First-principles data

We ran r2SCAN on SrC6 (P63/mmc) and found that its imaginary part of the dielectric constant due to interband transitions at 0.5 eV is 42, its imaginary part of the dielectric constant due to interband transitions at 0.75 eV is 13, its imaginary part of the dielectric constant due to interband transitions at 1 eV is 7.0, its imaginary part of the dielectric constant due to interband transitions at 1.25 eV is 4.1, its imaginary part of the dielectric constant due to interband transitions at 1.5 eV is 2.6 and its imaginary part of the dielectric constant due to interband transitions at 2 eV is 0.90.
When Ni3Zn2Al2 (R-3m) is calculated with r2SCAN, the imaginary part of the dielectric constant due to interband transitions at 3 eV is 7.0 and the imaginary part of the dielectric constant due to interband transitions at 5 eV is 7.8.